Computed values

CuLiHf4 [Cmmm] by SCAN+rVV10 (remark: doubtful: it includes the strain energy of another functional's geometry) => ΔHf -0.01 eV per atom
GaS [R-3m] by RPA@r2SCAN => ΔHf -0.87 eV per atom; vs experiment: GaS (P63/mmc): formation enthalpy = -209.3 kJ/mol, or -1.085 eV/atom (298 K)
NiMo [P4/mmm] by MS-B86bl => ΔHf 0.04 eV per atom
indium monotelluride [Pnnm] by PET-MAD-S 1.6 (machine-learned potential) (remark: doubtful: it relaxed to a cell whose proportions differ from the given one's by over 8%) => ΔHf -0.42 eV per atom; vs experiment: InTe (I4/mcm): formation enthalpy = -17.2 kcal/mol (298 K)
SnMn3 [Pm-3m] by SevenNet-0 (machine-learned potential) (remark: not the ground state) => ΔHf 0.14 eV per atom
BiCa2SbO6 [R3] by DFT (LDA) (remark: doubtful: it includes the strain energy of another functional's geometry) => ΔHf -2.45 eV per atom
Cd4BeSeTe4 [R3m] by DFT (PBEsol) => ΔHf -0.36 eV per atom
AlCuNiTi [F-43m] by AM05 => ΔHf -0.49 eV per atom